Calculated properties

Compound, Symmetry, Theory, Result
hexagonal SiC, "P6_3mc, #186", DFT (r2SCAN), electron Fröhlich parameter αe 0.372; polaron binding energy for electrons 45 meV; conduction-band polaron mass 0.51 mₑ
monoclinic Ba2MgO3, "C2/c, #15", DFT (r2SCAN), electron Fröhlich parameter αe 4.89; polaron binding energy for electrons 254 meV
BaWO4-II, -, DFT (r2SCAN), electron Fröhlich parameter αe 7.29